DFT results

compound; space group; system; method; remark; result
rutile SnO2; P42/mnm; Hg on Sn's site, charge +1, spin 1/2, about C2h symmetry, nucleus: Sn with 6 O at 2.04 to 2.13 Å, 3.88 Å from the atom with the most spin, mean of 2 alike; DD-PBE0 on HSE06 geometries; -; net spin on the atom (in its Voronoi cell) 0.000 electrons
β-Si3N4(10-10) with 4.5 NH2 and 4.5 NH per nm²; -; gain peak (mostly the bend of NH bonded to two Si) in the infrared difference spectrum (after less before, reacting groups only, field normal to the surface, 20 cm-1 line width) of the step N-H* + SiMe3(NMe2) → N-SiMe3* + HNMe2, 1.3 nm² cell; r²SCAN+rVV10; "such values missed their lab check in r2SCAN+rVV10; the product may have lower forms"; harmonic wavenumber 1280 cm-1
AlN(0001):OH(0.75 ML)+H2O(0.25 ML) on top Al atoms; -; recoil ejection of Al(OH) from the surface, single trajectory, recoil energy 12.62 eV, whole Al(OH) group kicked along the outward surface normal, 3 Al–N bonds to the surface, group's Al atom 2.28 Å below the topmost atom, 1.00 nm² cell, 0 K; r²SCAN molecular dynamics; may be off, as the trajectory didn't conserve energy well; "force pulling the Al(OH) back (at 120.03 fs) -0.24 eV/Å; force pulling the Al(OH) back (at 150.03 fs) -0.03 eV/Å; force pulling the Al(OH) back (at 181.53 fs) -0.01 eV/Å"
MgZnO2 (Pmc2₁) with 12.5% Nb substitution for Mg (2.6×10²¹ cm⁻³); -; ordered alloy, periodic dopants in charge state q = 0, undoped lattice parameters from r2SCAN, w/o SOC; r2SCAN; not checked against measurements; "band velocity relative to the undoped band's (corrected for the array's band folding, at the Fermi surface) 0.97; spectral weight kept by the unfolded band (at the Fermi surface) 95 %; share of the band on Nb (at the Fermi surface) 3.0 %; share of the band on the replaced atom before doping (at the Fermi surface) 1.0 %"
zinc monoselenide; -; manganese substitutional on zinc (Mn(Zn)); DD-RSH-CAM; this method missed its lab check; only stable charge 0.00 e
the reaction CH3CNCH3* → CH3CNCH2* + H* on Ni/Si-terminated NiSi(010) (axes b < a < c); -; -; rev-vdW-DF2; -; "C-H distance in the transition state (breaking bond) 1.60 Å; magnitude of the transition state's imaginary frequency (rigid slab) 794 cm-1; net Bader charge on the adsorbate in the transition state -1.54 e; zero-point correction to the forward barrier -0.16 eV"
Ga2O3 in the amorphous phase; -; O atom (neighbours Ga at 1.87 Å (which has 5 O), Ga at 1.90 Å (4 O), Ga at 1.93 Å (5 O)), quenched sample no. 8, free of defects, convolved with a 1 eV broadening function, energies calibrated on the observed peak of ZnO; LAK with a full core hole on r²SCAN geometries; "not checked against measurements; a learned potential made the glass"; "peak cross-section of the O K-edge absorption (1st of 3 peaks) 1.25 Mb; peak cross-section of the O K-edge absorption (2nd of 3 peaks) 0.58 Mb; peak cross-section of the O K-edge absorption (3rd of 3 peaks) 0.56 Mb"
zinc-blende AlP; F-43m; Ba on Al's site; r²SCAN with HSE06 band edges; "a charge may not be stable; this method missed its lab check"; highest stable charge 3 e
a single Co adatom at a close-packed step of Ir(100); -; -; transition-state theory on PBEsol with r²SCAN+rVV10's prefactor; the same calculation in r2SCAN+rVV10 missed its lab check on barriers; "rate per path of hopping on the terrace (25 °C) 0.00021 s⁻¹; rate per path of hopping on the terrace (100 °C) 0.41 s⁻¹; rate per path of hopping on the terrace (250 °C) 2400 s⁻¹; rate per path of hopping on the terrace (400 °C) 290000 s⁻¹"
MgZnSe2; No. 115; interstitial tantalum atom (Ta(i)), ordered alloy, under the most favorable growth conditions for the defect, Δμ_Ta = -0.11 eV relative to the elemental phase; r²SCAN+rVV10 with HSE06 band edges; "a lower state may be missing; an unsure finite-size correction; not checked against measurements"; "formation energy with Fermi level at valence band top (charge +4) -0.03 eV; formation energy with Fermi level at valence band top (charge +3) 0.06 eV"
O-vacancy defect near the SiO2/Si0.5Ge0.5(001) interface, Si0.5Ge0.5 strain-free; -; 0.1 Å into the Si0.5Ge0.5 from interface 1, total charge 0, reaction: Si-Si + H2 → Si-H + H-Si; r2SCAN; "one path at one site in one model; the reactants have a lower arrangement; not checked against measurements"; energy of the initial state relative to the neutral site alone and H2 in the gas 0.75 eV
amorphous HfO2 surface model (OH coverage = 6.7 nm⁻²); -; band of the torsion of OH bonded to Hf (one mode per cell) at the reacting site before the step O-H* + MoO2Cl2 → O-MoO2Cl* + HCl, A_cell = 1.2 nm²; r²SCAN+rVV10; "such values missed their lab check in r2SCAN+rVV10; one small patch, and a learned potential made the glass"; "harmonic wavenumber 676 cm-1; harmonic wavenumber with D in place of H 472 cm-1"
bare hexagonal La2O3(0001); -; "surface O atom (bonded to 4 La; 0.8 Å below the adsorbate-free surface's top heavy atom) beside intact adsorbed acetic acid, coverage 0.83 per nm²"; r²SCAN on r²SCAN+rVV10 geometries; "at best metastable, as a reacted form is lower; a little less sure, as it converged slowly"; Bader charge of O (with the core hole, counting its charge) -0.84 e
aqueous cleavage of the Si-H bond of SiH2(NH2)-H (a cluster model of hydrogen-rich nitride or polysilazane) by HF; -; 3 additional explicit water molecules, 1 M etchant, associative mechanism; PBE0-D3(BJ)/SMD//B3LYP-D4; "this method missed its lab check; probably overstates the barrier, as another protonated group would leave first"; "Gibbs energy barrier at 25 °C (largest rise from the reactants or any minimum reached first) 91.9 kJ/mol; log10 of the Eyring rate per bond in s⁻¹ (25 °C, 1 mol/L of etchant) -3.3"
gas-phase ligand exchange Cu(iPr-amd) + SiCl4 → CuCl + SiCl3N(C(CH3)(NCH(CH3)2))(CH(CH3)2); -; iPr-amd: N,N'-diisopropylacetamidinate; PBE0-D3(BJ)//ωB97X-D3(BJ); not checked against measurements; reaction enthalpy at 298 K -63.7 kJ/mol
rhodium aluminide; No. 221; interstitial sulfur atom (S(i)), S at its preferred site, with 2 Al and 4 Rh in its coordination shell; r2SCAN; rough, from a coarse k-mesh; relaxation volume 25.4 Å³